When the reaction Si-O + H2O → Si-OH + H-O of one molecule with one Si-O bond in MgSiO3 with an amorphous structure (avg. over 3 typical bond sites) is calculated with r2SCAN+rVV10 (remark: barely checked against measurements; a learned potential made the glass; probably about 0.2 eV too low, to judge by coupled cluster on molecules; the search is unsure in glasses with a metal; at some sites the attacked bond doesn't fully break; includes the molecule's move from another atom, where it may react more easily), the barrier to reaction from the molecule's energetically most favourable state beside the bond is 1.95 eV.

We ran r2SCAN+rVV10 on the reaction SiH3* → SiH2* + H* (decomposition of an adsorbed fragment; the group's H moves to a surface Si atom that is three or more bonds from its site, and its Si atom bonds to a surface Si atom that is bonded to its site) at the two atoms of one dimer (Si-SiH3 and Si-H) on otherwise clean Si(001)-2×1, with one Ge atom just under the site (2.36 nm² cell) (remark: this method missed its lab check on barriers; a bare dimer is flat rather than buckled in some state; a spin crossing wasn't calculated; a structure isn't fully relaxed) and found that its activation barrier is 0.92 eV.

We ran ωB97M-V//r2SCAN+rVV10 on the reaction Mo(CO)6 → MoC6O6* (in which the surface's Si-N bond parts) on a-Si3N4 surface at coverages of 4.3 nm⁻² for F and 4.3 nm⁻² for NH (1.16 nm² supercell) (remark: r2SCAN+rVV10 missed its lab check on barriers; its edge-sharing tetrahedra may be unusually reactive; one patch of a glass that a learned potential made; the slab has a lower form) and found that its surface reaction barrier starting from the adsorbed state is 2.30 eV and its transition-state energy relative to the separated reactants is 1.65 eV.

We ran HSE06-D3(BJ)//r2SCAN+rVV10 on the reaction Si3H8(g) + H* → SiH3* + Si2H6(g) (exchange with a surface group; the molecule's Si atom gives one of its own H atoms to the leaving group, and takes the surface's) at a surface Si atom on H-covered Si(001)-2×1, strained by −3.0% in its plane (2.22 nm² surface cell) (remark: not checked against measurements; a higher saddle may lie on the way; a lower path may exist) and found that its barrier height referenced to the adsorbed state is 1.99 eV, its transition-state energy relative to the separated reactants is 1.37 eV, its reverse activation energy from the adsorbed products is 2.13 eV and its overall kinetic barrier for reaction and desorption (largest cumulative climb between any state and a later one) is 1.99 eV.

When the reaction O-SiHCl2* + H2O → O-SiHCl(OH)* + HCl (co-reactant's ligand exchange; following O-H* + SiHCl3 → O-SiHCl2* + HCl; the grafted Si is bonded to one O of the surface) on α-cristobalite SiO2(101) with 4.9 single silanols per nm² (1.63 nm² cell) is calculated with r2SCAN+rVV10 (remark: this method missed its lab check on barriers; the saddle covers only part of the step), the barrier height referenced to the adsorbed state is 0.48 eV, the transition-state energy relative to the separated reactants is -0.19 eV and the reverse activation energy from the adsorbed products is 0.56 eV.

When the reaction Ru(EtCp)2 → C14H17Ru* + H* (by C-H scission; Ru(EtCp)2 = bis(ethylcyclopentadienyl)ruthenium) at a full inhibitor layer of aniline (bound by aniline → C6H6N* + ½ H2; 3.4 per nm²) on bare WC(0001), ending in W (0.88 nm² supercell) is calculated with r2SCAN+rVV10 (remark: not checked against measurements; an unconfirmed saddle; crowded by its periodic images; other bonds change too), the surface reaction barrier starting from the adsorbed state is 1.61 eV.

We ran RPBE//r2SCAN+rVV10 on the reaction SiMe2Cl2 → SiC2H6* + Cl* + Cl* (SiMe2Cl2 = dichlorodimethylsilane) on bare W(110) (1.13 nm² cell) (remark: r2SCAN+rVV10 missed its lab check on barriers) and found that its surface reaction barrier starting from the adsorbed state is 0.56 eV and its transition-state energy relative to the separated reactants is 0.96 eV.

When the ligand transfer F* + SnCl4 → Cl* + SnFCl3, which hands Cl to a top Hf atom (originally bonded to 5 F and 1 O) on a-HfO2 surface, F surface density 6.7 nm⁻² (1.19 nm² surface cell) is calculated with rev-vdW-DF2//r2SCAN+rVV10 (remark: r2SCAN+rVV10 missed its lab check on barriers; a higher saddle may lie on the way; a lower path may exist; one patch of a glass that a learned potential made; the barrier may be largely the molecule's release from another site; the surface is metastable, as it has a lower form), the E(TS) − E(adsorbed state) is 0.82 eV, the transition-state energy relative to the separated reactants is -0.06 eV, the reverse activation energy from the adsorbed products is 0.20 eV and the overall barrier height with desorption, max(Ej − Ei) for state j after state i is 1.47 eV.

When the reaction Ru(acac)3 → Ru(acac)2* + acac* (Ru(acac)3 = tris(acetylacetonato)ruthenium) on OH-terminated amorphous Ta2O5 (4.7 OH nm⁻²) (1.27 nm² supercell) is calculated with HSE06-D3(BJ)//r2SCAN+rVV10 (remark: r2SCAN+rVV10 missed its lab check on barriers; a lower path may exist; crowded by its periodic images; one patch of a glass that a learned potential made; other bonds change too; the saddle may be that of another motion; the slab has a lower form), the surface reaction barrier starting from the adsorbed state is 2.24 eV and the transition-state energy relative to the separated reactants is 0.14 eV.

When the reaction HfCl3* → HfCl2* + Cl* (further dissociation; following HfCl4 → HfCl3* + Cl*; the grafted Hf is bonded to three O of the surface) on clean a-InGaZnO4 slab (1.16 nm² supercell) is calculated with RPBE//r2SCAN+rVV10 (remark: not checked against measurements; one patch of a glass that a learned potential made; other bonds change too), the activation energy is 0.23 eV and the reverse activation energy is 0.06 eV.

We ran optB88-vdW//r2SCAN+rVV10 on the reaction Mo(cht)(CO)3 → Mo(cht)(CO)2* + CO (Mo(cht)(CO)3 = tricarbonyl(cycloheptatriene)molybdenum) on (3 NH2 + 1 NH3) per 4 top Al atoms on AlN(0001) (1.00 nm² supercell) (remark: r2SCAN+rVV10 missed its lab check on barriers; the polar slab has an unscreened field) and found that its surface reaction barrier starting from the adsorbed state is 1.70 eV and its transition-state energy relative to the separated reactants is 0.87 eV.

We ran rev-vdW-DF2//r2SCAN+rVV10 on the reaction As (second layer) + Si (top layer) → As (top layer) + Si (second layer) (direct exchange between the top two layers; the two bonded atoms swap places directly, with no adatom or vacancy to help) on bare Si(001)-2×1 surface (2.36 nm² surface cell) (remark: not checked against measurements; a bare dimer is flat rather than buckled in some state) and found that its activation barrier is 1.07 eV and its reverse activation energy is 1.91 eV.

When the reaction Si(nPr)Cl3 → SiC3H7Cl2* + Cl* (Si(nPr)Cl3 = trichloro(propyl)silane) on bare (111) face of copper (0.88 nm² supercell) is calculated with RPBE//r2SCAN+rVV10 (remark: r2SCAN+rVV10 missed its lab check on barriers), the surface reaction barrier starting from the adsorbed state is 1.31 eV and the transition-state energy relative to the separated reactants is 1.83 eV.

We ran rev-vdW-DF2//r2SCAN+rVV10 on the reaction C2H4(g) → C2H4* (addition to dangling bonds; one C atom bonds to each site) at the two atoms of one dimer (bare Ge and bare Ge) on clean Ge(001)-2×1 (2.56 nm² cell) (remark: r2SCAN+rVV10 missed its lab check on barriers) and found that its barrier height referenced to the adsorbed state is 0.32 eV, its transition-state energy relative to the separated reactants is -0.26 eV and its reverse activation energy is 0.77 eV.

When the reaction TiCl4 → TiCl3* + Cl* (dissociative adsorption) on bare Mo(110) (1.12 nm² cell) is calculated with r2SCAN+rVV10 (remark: this method missed its lab check on barriers; no saddle was found; the barrier from the intact adsorbed state is unknown; the path is probably at a poor site), the activation barrier relative to the start of the reaction pathway is 0.00 eV.

We ran r2SCAN+rVV10 on the etch step (*F)(*O)TiF3 → the surface without it + TiF4(g) (TiF4 leaving; once the site has reacted with 4 HF) on bare anatase TiO2(101) (1.16 nm² surface cell) (remark: not checked against measurements; the products lie above the transition state; the saddle covers only part of the step) and found that its forward activation barrier from an intermediate state is 0.35 eV and its overall barrier height with desorption, max(Ej − Ei) for state j after state i is 1.84 eV.

We ran r2SCAN+rVV10 on the reaction C (adatom) + Si (top layer) → C (top layer) + Si (adatom) (an adatom's exchange into the top layer) on bare Si(001)-2×1 surface (2.36 nm² surface cell) (remark: not checked against measurements) and found that its activation barrier is 1.02 eV and its reverse activation energy is 1.45 eV.

When the reaction Hf(MeCp)2Me(OMe) → Hf(MeCp)2Me* + OMe* (Hf(MeCp)2Me(OMe) = methoxo(methyl)bis(methylcyclopentadienyl)hafnium) on clean TiN(100) surface (1.16 nm² supercell) is calculated with r2SCAN+rVV10 (remark: this method missed its lab check on barriers), the surface reaction barrier starting from the adsorbed state is 0.99 eV and the transition-state energy relative to the separated reactants is -0.42 eV.